Simulation summary

PbSi3C2Ge2 [P3m1], at p = 4 GPa by rev-vdW-DF2 → unit-cell edge length a 3.151 Å, lattice parameter c 14.74 Å, volumetric mass density 6.033 g/cc, average nearest-neighbor distance ⟨dNN⟩ 2.146 Å, minimum first-shell coordination distance d_min of Pb 2.429 Å, maximum first-shell bond length around lead 2.429 Å
TiSn2S4Se2 [P-3m1], biaxial ε∥ = -0.8%, (0001) plane by PBE+D3(BJ) → V/N 21.9 Å³/atom
Sn3GeO8 [R-3] by DFT (PBEsol) → c33 411.9 GPa, c44 96.38 GPa, Voigt-Reuss-Hill Poisson ratio ν_VRH 0.284, longitudinal sound speed in the polycrystalline material 7.097 km s⁻¹, polycrystalline transverse sound velocity 3.898 km s⁻¹, elastic-constant Debye temperature TD 590.2 K
AgCuS [Cmcm], biaxial ε∥ = -1.2%, (010) plane by DFT (PBE) → maximum first-shell bond length around silver 2.440 Å, out-of-plane strain ε⊥ for the (010) orientation 0.995 %
NbRuB [P-62m], uniaxial strain ε = -1.5% along [11-20] by DFT (PBE) → electronic DOS in a window of about ±0.2 eV centered on the Fermi energy 0.635 states/eV per atom, longitudinal stress in uniaxial tension (+) or compression (−) -5.094 GPa
Bi2SbSe3 [P3m1] by PBE+D3(BJ) → V/N 28.3 Å³/atom
BaFe2ZrO6 [P4/mmm] by rSCAN → ΔHf -2.24 eV atom⁻¹
Mn3AgN [P-4m2], biaxial ε∥ = -1%, (001) plane by DFT (PBEsol) → out-of-plane strain ε⊥ for the (001) orientation 0.557 %